crystal & symmetry & theory & volume [Å³ per atom] \\
\hline
Sc$_{2}$Rh$_{4}$TlAl & P4/mmm, #123 & BEEF-vdW & 16.4 \\